DFT results

Calculations on the Fm-3m Ag (100)/F-43m ZnTe (100) interface with r2SCAN+rVV10 yield a shortest distance across of 2.60 Å and an interface dipole of -0.0771 eV.
Calculations on ScSi on AlSb(001) with r2SCAN with HSE06 band edges (remark: this method failed a lab check: a barrier's change between two contacts on one III–V crystal; this method failed a lab check: a barrier's change between two nitrides or other such compounds on Si or Ge) yield an electron barrier of 0.728 eV and a hole barrier of 0.843 eV.
With r2SCAN+rVV10, we obtain for the Fm-3m Al (100)/P4_2/nmc HfO2 (001) interface (remark: this method failed a lab check: work of separation) a work of separation of 1.08 J/m².
Calculations on Fm-3m NaBr(110) on Immm RbO(001) with r2SCAN+rVV10 with HSE06 band edges yield a valence offset (film less substrate) of -4.09 eV and a conduction offset (film less substrate) of -2.25 eV.
Calculations on the (1 0 0) facet of ErPt2 Laves phase with r2SCAN meta-GGA yield a surface energy of 1.60 J/m2.
Calculations on the Im-3m Cs (110)/Immm Nb3B4 (011) interface, lattice match 2 with r2SCAN+rVV10 yield a work of separation of 1.25 J/m², a shortest distance across of 3.08 Å and a contact potential of -3.37 eV.
Calculations on the F-43m ZnTe (110)/P-4m2 InGaSb2 (112) [zincblende (110)] heterointerface with r2SCAN+rVV10 with HSE06 band edges yield a valence offset (film less substrate) of -0.760 eV and a conduction offset (film less substrate) of 1.16 eV.
With DFT (PBEsol), we obtain for the (0 2 1) facet of Sc3P (Cmcm) a surface energy of 1.44 J/m2.
Calculations on the Fm-3m CdF2 (110)/F-43m CdTe (110) heterointerface with r2SCAN+rVV10 with HSE06 band edges yield a valence offset (film less substrate) of -4.14 eV and a conduction offset (film less substrate) of -0.203 eV.
With r2SCAN+rVV10 with HSE06 band edges, we obtain for P2/c InNbO4(010) on C2/c Ta2O5(111) a valence offset (film less substrate) of -0.275 eV and a conduction offset (film less substrate) of -0.0929 eV.
Calculations on the Pm-3m NiAl (110)/Cmcm Sr3Sn2O7 (100) interface with r2SCAN+rVV10 (remark: this method failed a lab check: work of separation) yield a work of separation of 1.04 J/m².
With r2SCAN+rVV10, we obtain for the P4_2/mnm RuO2 (110)/P6_3mc AlN (10-10) interface a shortest distance across of 1.50 Å and an interface dipole of 0.533 eV.
Calculations on the P6_3/mmc Ru (0001)/P6_3/mmc Re (10-10) interface, lattice match 3 with r2SCAN+rVV10 yield a work of separation of 6.15 J/m², a shortest distance across of 2.60 Å and a contact potential of 0.354 eV.
With r2SCAN+rVV10, we obtain for the R-3m CdCl2 (0001)/R-3m Sr2NI (0001) interface a work of separation of 0.129 J/m², a shortest distance across of 3.83 Å and an interface dipole of 0.105 eV.
With r2SCAN+rVV10, we obtain for the Fd-3m MgAl2O4 (110)/I4mm Pb2ZrTiO6 (100) [perovskite (110)] interface, lattice match 2 a shortest distance across of 1.83 Å.
With r2SCAN+rVV10, we obtain for Y6CN2 (C2/m) an energy of formation of -1.01 eV/atom.
Calculations on the Pnma CoB (001)/P4_2/mnm SnO2 (100) interface, lattice match 2 with r2SCAN+rVV10 (remark: this method failed a lab check: work of separation) yield a work of separation of 2.24 J/m².
Calculations on InSeS (P2_1/c) with HSE06 with spin-orbit coupling where it matters, averaged at 300 K yield a mean hole mass in HSE06 of 1.08 mₑ.
Calculations on Fm-3m Ar(100) on Pnma CsPbBr3(010) with r2SCAN+rVV10 yield a work of separation of 0.117 J/m², a shortest distance across of 3.72 Å and an interface dipole of -0.0717 eV.
Calculations on Fm-3m PbSe(100) on I-42d SiO2(001) with r2SCAN+rVV10 yield a shortest distance across of 2.25 Å.
Calculations on the I4_1md NbP (103)/Fm-3m CdF2 (111) interface with r2SCAN+rVV10 yield a shortest distance across of 2.08 Å and an interface dipole of 0.220 eV.
Calculations on the Fm-3m SrS (100)/Pca2_1 ZrO2 (110) heterointerface with r2SCAN+rVV10 with HSE06 band edges yield a valence offset (film less substrate) of 1.39 eV and a conduction offset (film less substrate) of -0.699 eV.
Calculations on W6RuC7 (P6_3/mmc) with r2SCAN meta-GGA yield a volume of 10.3 Å³/atom.
Calculations on Fm-3m Au(100) on Fm-3m SnF3(100) with r2SCAN+rVV10 with HSE06 band edges (remark: this method failed a lab check: a barrier's change between two metals on one substrate) yield an electron barrier of 1.37 eV and a hole barrier of 2.60 eV.